First-principles data

Rb2MgHF3 (space group Immm), (100) surface, 10.1 Å film by r2SCAN+rVV10 -> theoretical E_g (direct) 4.366 eV
LaCuO3 (space group Imma), neutral vacant O site (6-fold site), 40-atom supercell by HSE12s -> density of states N(E) averaged over approximately E_F ± 0.4 eV 0.156 states/eV per atom
Al2InSi3C3N3 (space group P31m) by RPA@r2SCAN -> ΔH_f -0.69 eV atom⁻¹
chalcopyrite MgGeP2, Cu-for-Mg substitution, substituted fraction x = 1/10 by GGA-PBEsol -> theoretical maximum gap around the Fermi energy 1.008 eV, theoretical HOMO-LUMO gap 0.000 eV; vs experimental value: undoped MgGeP2 (sphalerite, F-43m): band gap = 2.0 eV
Hf2S3Se (space group P-3m1), atomically thin sheet, 2-layer by PET-OMat-S+D3(BJ) (machine-learned potential) -> cleavage energy 0.42 J/m²
YFeAl4 (space group Pmma) by r2SCAN meta-GGA -> cell parameter a 7.601 Å, unit-cell parameter b 3.993 Å, cell length c 6.706 Å
MgFe4Rh5 (space group P4/mmm) by r2SCAN meta-GGA -> wavenumber of the lowest-lying optical phonon at the Brillouin zone centre (negative if imaginary) 71.39 cm⁻¹
Ag2GeS2Se (110) (space group Cmc2_1), t_film = 12.0 Å by DFT-LDA -> CBM depth below vacuum 4.78 eV
MgTi (space group P4/nmm), Mn-for-Mg substitution, substituted fraction x = 1/18 by GGA-PBEsol (remark: doubtful) -> net magnetic moment of the simulation cell (spin only) 3.351 μ_B
K2Ca2PAs (space group P4mm) by SCAN0 -> theoretical maximum gap around the Fermi energy 3.137 eV, theoretical HOMO-LUMO gap 3.137 eV
CdGa4Sb4Se (space group Cm), Sn-for-Sb substitution (site 2 of 4), substituted fraction x = 1/12 by HSE06 hybrid DFT -> theoretical maximum gap around the Fermi energy 0.361 eV, theoretical HOMO-LUMO gap 0.000 eV
Ti2TaNbC4 (space group P4mm) by GAM (remark: doubtful: it includes the strain energy of another functional's geometry) -> ΔH_f -0.17 eV atom⁻¹
InAlSe2 (space group Cc), neutral Ar interstitial, supercell size: 32 atoms, reference: pure elements by rev-vdW-DF2 (remark: doubtful: it includes the strain energy of another functional's geometry) -> E_form 1.67 eV
Ta2WN3 (space group P31m), Nb-for-Ta substitution, substituted fraction x = 1/12 by GGA-PBEsol (remark: doubtful: the cell's symmetry or starting geometry may have kept it from a lower structure) -> ΔE_sub -0.08 eV
ScZr4In5 (space group P4/mmm) by GGA-PBEsol (remark: without LO-TO splitting) -> highest-frequency Γ mode without LO–TO splitting 203 cm⁻¹
Zn2SiO5 (space group Imm2) by r2SCAN meta-GGA -> cell parameter a 7.685 Å, unit-cell parameter b 11.12 Å, cell length c 5.079 Å
Fe13Ge3 (space group Pm-3m) by GGA-PBEsol -> density of states N(E) averaged over approximately E_F ± 0.4 eV 0.974 states/eV per atom, spin polarisation of the electronic states near the Fermi level -1.03 %, maximum site-projected spin moment 2.477 μ_B
Zr5P2Se4 (space group C2/m), neutral P-on-Se antisite (6-fold site), supercell size: 33 atoms, reference: pure elements by MS-B86bl (remark: doubtful: it includes the strain energy of another functional's geometry) -> E_form -0.15 eV
LiBC (11-20) (space group P6_3/mmc), t_film = 8.2 Å by r2SCAN meta-GGA -> mean nearest-neighbour distance 1.744 Å, slab thickness between the outermost nuclei 7.598 Å, shortest interatomic distance 1.398 Å
Sc4RuCo (100) (space group I422), t_film = 12.5 Å by N12 (remark: doubtful: it includes the strain energy of another functional's geometry) -> surface energy σ 1.44 J/m²
Ta3B4 (space group Immm), Mo-for-Ta substitution (12-fold site), substituted fraction x = 1/15 by GGA-PBEsol -> density of states N(E) averaged over approximately E_F ± 0.4 eV 0.285 states/eV per atom
Sr2LaFe3O9 (space group P-3m1) by PBEsol+DMFT -> theoretical E_gap 0.00 eV
D022 TaAl3, Pt-for-Al substitution (site 2 of 2), substituted fraction x = 1/27 by r2SCAN meta-GGA -> density of states N(E) averaged over approximately E_F ± 0.4 eV 0.260 states/eV per atom
KBaSb (110) (space group F-43m), t_film = 17.3 Å by HISS -> theoretical E_g (direct) 1.603 eV